First-principles data

rutile SnO2 (P42/mnm), As substituting for Sn, defects of charge +1 at 1×10²⁰ cm⁻³, no scattering by free electrons or holes, mean over crystal directions by HSE06 (partly with r2SCAN force constants) + T-matrix and Boltzmann transport (remark: the same calculation in r2SCAN missed its lab check on dopants that give free carriers; the defect's scattering is probably a little low) -> LTC at 300 K with a 20 nm boundary MFP 10.9 W m⁻¹ K⁻¹, LTC at 300 K with a 100 nm boundary MFP 20.3 W m⁻¹ K⁻¹, LTC at 300 K with a 1000 nm boundary MFP 32.1 W m⁻¹ K⁻¹
an isolated pair of neutral Mn and Cd atoms, lowest electronic state found, relative to the separate atoms by scalar-relativistic ωB97M-V (remark: not checked against measurements) -> V(r = 1.3 Å) 44.33 eV, V(r = 1.4 Å) 30.61 eV, V(r = 1.5 Å) 21.15 eV, V(r = 1.6 Å) 14.59 eV, V(r = 1.8 Å) 7.221 eV, V(r = 2 Å) 3.690 eV
rutile TiO2 with 4 Te for Ti in 8 formula units, one quasi-random cell, stress-free, space group P1, the ideal rutile cell's axes a ≤ b by LDA (remark: not checked against measurements; functionals give different forms of the rutile cell; the cell is polar, so this may be a frozen ferroelectric's response; undoped rutile TiO2 comes out much too soft; includes local shifts around the defects) -> point-charge polarization with formal ionic charges 22.5 μC/cm²
clean NiSi(010) (Pnma setting, b the shortest axis), surface Si atom (bonded to 6 Ni, and to Si of the adsorbate; 1.4 Å below the adsorbate-free surface's top heavy atom) beside reacted SiH2 (split into SiH (on Ni and Si) and H (on Ni)), 0.89 nm⁻² coverage by r2SCAN ΔSCF on r2SCAN+rVV10 geometries (remark: its lab check passed, but had no case like this; the thin slab distorts; the surface is metastable, as it has a lower form; other products may be lower) -> Si 2p3/2 BE (vs. EF, one-point calibration to experiment) 99.43 eV, Si 2p3/2 core-level shift with respect to the substrate line -0.14 eV, ΔBE_initial(Si 2p3/2) vs. substrate peak -0.17 eV, final-state (screening) contribution to the Si 2p3/2 binding energy shift from the substrate line 0.03 eV
Ti3LiS6 (P-3m1), after r2SCAN structural relaxation by HSE06 + Boltzmann transport with a constant mean free path (remark: not checked against measurements; without dispersion, so weakly bound layers or chains may lie too far apart) -> transverse ordinary magnetoresistance Δρ/ρ0 (three-axis mean, B × mean free path = 100 T·nm) 1.4 %, transverse ordinary magnetoresistance Δρ/ρ0 (three-axis mean, B × mean free path = 1000 T·nm) 70 %, longitudinal orbital MR (three-axis average, field × mean free path = 100 T nm) 0.54 %, longitudinal orbital MR (three-axis average, field × mean free path = 1000 T nm) 37 %
F on O's site in amorphous In-Ga-Zn oxide (In:Ga:Zn = 2:2:1), at an O site originally bonded to Ga at 1.86 Å, In at 2.09 Å, In at 2.23 Å by HISS (remark: a learned potential made the glass; not checked against measurements; one site in one model) -> (−/+) defect level below the bottom of the conduction band -0.46 eV
Ta4N3 (I4/mmm), Mo diffusion by exchange with a vacancy, ordered alloy, substitutional on Ta sites and paired with V_Ta, chemical-potential limits at the pure elements or where vacancies form spontaneously, no competing phases considered by r²SCAN (remark: this method missed its lab check; diffusion in real samples may be far faster) -> Ea for diffusion, equilibrium cv, Ta-rich 4.88 eV, Ea for diffusion, equilibrium cv, N-rich 4.60 eV
bulk SiGe (F-43m) in which 0.926% of the silicon sites are occupied by boron (impurity density 2.2×10²⁰ cm⁻³), ordered alloy phase, periodic dopants in the neutral charge state, undoped r2SCAN lattice vectors, spin-orbit effects omitted by r²SCAN (remark: not checked against measurements) -> rms hole–impurity matrix element times supercell volume at momentum transfer 0.38 Å⁻¹, 0.14 eV from the band edge 43 eV Å³
H/Si(001)-(2×1), H-covered everywhere but the reaction site, reaction SiH3* → SiH* + H2(g) (elimination from an adsorbed fragment; the group's H leaves with one of its own H atoms) at the two atoms of one dimer (Ge-SiH3 and Ge-H), in-plane supercell area 2.36 nm² by HSE06-D3(BJ)//r2SCAN+rVV10 (remark: not checked against measurements) -> activation barrier 2.19 eV
oxygen vacancy in amorphous In–Ga–O (In:Ga = 3:1), structure 2, 180 atoms per cell, EF = EC, μ = ½E(O2) by DD-PBE0 (remark: a learned potential made the glass; not checked against measurements) -> defect formation energy at the lowest-energy site, q = +2 1.91 eV, defect formation energy at the lowest-energy site, q = 0 2.48 eV
the gas-phase reaction CH3CH2NHCH3 → CH3NHCH2 + CH3 by CCSD(T)//PBE0-D3(BJ) -> enthalpy of reaction at 298 K 341.5 kJ mol⁻¹
HfO2:Y,Ce (antipolar Pbca, Y = 6.25% of cations, Ce = 3.12% of cations, compensating V_O = 1.56% of O sites), cell and ions relaxed to zero stress, single Hf29Y2CeO63 SQS cell by r2SCAN+rVV10 -> ECN(O) 3.4, average length of bonds to O 2.139 angstrom
amorphous Al2O3 surface bearing 7.2 OH groups per nm², reaction O-H* + MoO2Cl2 → O-MoO2Cl* + HCl at a full inhibitor layer of phenol (bound by phenol + OH* → C6H5O* + H2O; 3.6 per nm²), in-plane cell area 1.11 nm² by rev-vdW-DF2//r2SCAN+rVV10 (remark: not checked against measurements; an unconfirmed saddle; one patch of a glass that a learned potential made; the slab has a lower form) -> ETS − E(separated reactants) 0.50 eV, activation barrier from the adsorbed state 0.94 eV
one Cu atom on free-standing monolayer 1H-MoS2 with one S vacancy in the upper face, at 4% biaxial tension by rev-vdW-DF2 on r2SCAN+rVV10 geometries (remark: not checked against measurements; the top is a crossing of two electronic states; from below, a trap on the path costs more to leave) -> energy barrier for penetration through the sheet from above, measured from the landing site 2.86 eV, out-of-plane diffusion barrier across the sheet from the bottom side, from the landing site 1.74 eV
breaking of the Si-N bond by H2F3⁻(aq) in SiN_x modeled as the cluster Si(OH)3-NHSiH3, microsolvated by 3 extra waters, 1 mol/L etchant, associative route by r2SCAN-D4/SMD//B3LYP-D4 (remark: this method missed its lab check) -> G(reactant complex) − G(separated reactants) at 25 °C -2.5 kJ mol⁻¹, first transition-state free energy referenced to the reactants at infinite separation (silicon–fluorine bond formation, 25 °C) 41.3 kJ mol⁻¹, relative Gibbs energy of the intermediate adduct (25 °C, separated reactants taken as zero) -14.7 kJ mol⁻¹, Gibbs free energy change ΔG on going from the separated reactants to the second TS (Si–N scission) at 25 °C -12.9 kJ mol⁻¹, G_rel of the product complex (25 °C, reference: infinitely separated reactants) -57.8 kJ mol⁻¹
isolated system of one neutral gallium atom and one neutral bismuth atom, pair energy minus the sum of the isolated-atom energies, lowest state found by scalar-relativistic LDA (remark: not checked against measurements) -> V(r = 0.35 Å) 8898.3 eV, V(r = 0.4 Å) 6139.1 eV, V(r = 0.45 Å) 4346.0 eV, V(r = 0.5 Å) 3104.8 eV, V(r = 0.6 Å) 1645.8 eV, V(r = 0.7 Å) 939.2 eV
Ti5Si3 (P63/mcm), interstitial Ti, in an open site, not as a dumbbell, lowest such form found by r2SCAN + dilute-defect thermodynamics (remark: not checked against measurements; uses lower magnetic states in which it wasn't relaxed) -> effective formation energy at 300 °C in the stoichiometric crystal 2.95 eV, Arrhenius formation energy at 300 °C in Si-rich material (0.2 at.% excess Si) 3.91 eV, Arrhenius formation energy at 300 °C in Ti-rich material (0.2 at.% excess Ti) 2.35 eV
AlCl3 on Mo(110) by rev-vdW-DF2 (remark: some starts fell apart, so it may be short-lived) -> minimum adsorbate–surface Al–Mo distance 2.67 angstrom, minimum adsorbate–surface Cl–Mo distance 2.73 angstrom, largest Al-Cl bond length inside the adsorbate 2.21 angstrom
H-saturated Si(100)-2×1 (two H per dimer, one on each Si), band of the rock of CH2 bonded to C and Si (mixed with the symmetric Si-O stretch of O bonded to C and Si; 2 modes per cell) at the reacting site after the step Si-H* + Si(nPr)(OMe)3 → Si-Si(nPr)(OMe)2* + MeOH, 1.2 nm² per periodic cell by r2SCAN+rVV10 (remark: the product may have lower forms) -> harmonic wave number of the lowest-energy mode in the band 672 cm⁻¹, max. harmonic freq. in the band 701 cm⁻¹
the reaction SiCl2I* → SiClI* + Cl* on Mo/Si-terminated tetragonal MoSi2(110) by rev-vdW-DF2 (remark: not checked against measurements) -> ΔEr (each adsorbed species calculated separately) 0.05 eV
bare Mo(110) versus amorphous Si3N4 with 4.3 NH2 and 4.3 NH per nm², initial uptake of bis(acetylacetonato)dioxomolybdenum after the inhibitor (dimethylamino)trimethylsilane (100 Pa; a full layer wherever it stays), precursor pressure of 10 Pa by transition-state theory on optB88-vdW//r2SCAN+rVV10 (no better than guessing on published processes) (remark: r2SCAN+rVV10 missed its lab check on sticking probabilities; first steps on ideal surfaces, not a film's selectivity; one patch of a glass that a learned potential made; the slab has a lower form; this approach missed its lab check on selectivity; uptake on Mo(110) may be too high; uptake on Si3N4 may be too low) -> base-10 logarithm of the uptake rate on Mo(110) relative to Si3N4 at 150 °C 0.1, base-10 logarithm of the uptake rate on Mo(110) relative to Si3N4 at 250 °C 0.8, base-10 logarithm of the uptake rate on Mo(110) relative to Si3N4 at 350 °C 1.7
a free-standing (111) film of 3 cation layers cut from polar orthorhombic (Pca21) Hf0.5Zr0.5O2, polar axis c, Hf and Zr in alternate planes, with 4 H2O taken up on each face per 45 Å² cell by HSE06 on r2SCAN+rVV10 geometries (remark: the same calculation in r2SCAN+rVV10 missed its lab check; includes the effect of the field from its faces' net charge) -> energy of adsorption on the initially bare film, per H2O (negative when energetically favoured) -0.988 eV
gas-phase ligand-exchange reaction Rh(CH2CHCH2)3 + Al(CH3)2Cl → Rh(CH2CHCH2)2Cl + Al(CH2CHCH2)(CH3)2 by PBE0-D3(BJ)//ωB97X-D3(BJ) (remark: not checked against measurements) -> ΔH_rxn at 298 K 110.5 kJ mol⁻¹
the reaction C2H5* + O* → CH3CH* + OH* on Ru(10-11) by RPBE//rev-vdW-DF2 (remark: not checked against measurements) -> ΔEr (each adsorbed species calculated separately) 0.10 eV
reaction MoI* → Mo* + I* on Mo/N-terminated β-Mo2N(001) by harmonic transition-state theory on optB88-vdW//rev-vdW-DF2 (remark: the same calculation in rev-vdW-DF2 missed its lab check on barriers) -> log10 k_fwd (s⁻¹) at 200 °C 11.1, log10 k_fwd (s⁻¹) at 300 °C 11.4, log10 k_fwd (s⁻¹) at 400 °C 11.5, log10 of the reverse rate constant in s⁻¹ at 300 °C, per site at unit coverages 9.8
C (Fd-3m), B on C's site next to B on C's site, in its lowest form at each charge by HSE (remark: the pair may not be bound) -> CTL (-1/-2) referenced to the valence band edge, cell volume changed hydrostatically by -1.5% 2.752 eV, CTL (-1/-2) referenced to the valence band edge, cell volume changed hydrostatically by +1.5% 2.754 eV, thermodynamic transition level -1/-2 above the valence band edge for -2% biaxial strain on (001), in the most stable defect orientation 2.630 eV, thermodynamic transition level -1/-2 above the valence band edge for +2% biaxial strain on (001), in the most stable defect orientation 2.521 eV, CTL (-1/-2) from the valence band edge at -1% strain, [110] uniaxial loading, most favourable orientation 2.727 eV, CTL (-1/-2) from the valence band edge at +1% strain, [110] uniaxial loading, most favourable orientation 2.711 eV
gas-phase dissociation InH2(hmds)⁺ → InH(hmds)⁺ + H, hmds: bis(trimethylsilyl)amido by ωB97M-V//ωB97X-D3(BJ) (remark: not checked against measurements) -> dissociation energy (T = 0 K) 1.19 eV
cubic BAs (F-43m), Si on As's site, charge -1 by HSE -> nearest-neighbor Si–B distance (4 B atoms) 2.03 angstrom, stretching force constant between silicon and each of its 4 nearest boron atoms 9.4 eV/Å²
the reaction Al(C2H5)2(acac)* → Al(C2H5)(acac)* + C2H5* on Al-terminated RuAl(100), acac: acetylacetonate by r2SCAN+rVV10//rev-vdW-DF2 (remark: the same calculation in rev-vdW-DF2 missed its lab check) -> forward barrier Ea,fwd, referenced to the adsorbed reactant 0.50 eV, Ea,app (from the gas-phase reactant) -2.22 eV
gaseous SiMe(NH2), name: amido(methyl)silicon by ωB97M-V//ωB97X-D3(BJ) (remark: not checked against measurements) -> IP_vert 8.35 eV, adiabatic ionization potential 7.93 eV
clean W(110) surface, reaction C4H9* + H2O → C4H10 + OH* at a full inhibitor layer of butanethiol (bound by BuSH → C4H9* + S* + ½ H2; 2.7 per nm²), supercell area 1.48 nm², p_gas = 10 Pa by transition-state theory on optB88-vdW//r2SCAN+rVV10 (remark: r2SCAN+rVV10 missed its lab check on layers' densities and losses; includes a rearrangement of the surface; the loss may only thin the layer) -> log10 of the net rate per site in s⁻¹ at 150 °C, ignoring competing reactions -2.6, log10 of the net rate per site in s⁻¹ at 250 °C, ignoring competing reactions -1.8, log10 of the net rate per site in s⁻¹ at 350 °C, ignoring competing reactions -1.3, log10 of the net rate per site in s⁻¹ at 450 °C, ignoring competing reactions -0.9
the gas-phase reaction SeH(OEt) → SeH + OEt by a collision-limit estimate on ωB97M(2)//PBE0-D3(BJ) (remark: not checked against measurements) -> maximum possible log10 k∞ at 200 °C, k∞ in s⁻¹ -6.3, maximum possible log10 k∞ at 300 °C, k∞ in s⁻¹ -2.1, maximum possible log10 k∞ at 400 °C, k∞ in s⁻¹ 0.9